{"formula": "wurtzite AlN", "sg": "P63mc", "case": "Ca on Al's site next to Zn on Al's site, charge -1, spin 1/2, about Cs symmetry, nucleus: Al with 4 N at 1.86 to 1.89 Å, 1.86 Å from the atom with the most spin, mean of 2 alike", "xc": "r²SCAN on HSE06 geometries", "remark": "the isotropic part lacks core polarization", "a_iso(²⁷Al) [MHz]": -26.9, "b(²⁷Al) = (A∥ − A_iso)/2 [MHz]": 0.56}
{"formula": "α-Al₂O₃", "case": "Tc_Al, charge +1, spin 3/2, about C3 symmetry, nucleus: Al with 6 O at 1.82 to 2.05 Å, 2.72 Å from the atom with the most spin", "xc": "r²SCAN on HSE06 geometries", "remark": "the isotropic part lacks core polarization", "a_iso(²⁷Al) [MHz]": 0.62, "b(²⁷Al) = (A∥ − A_iso)/2 [MHz]": 0.73}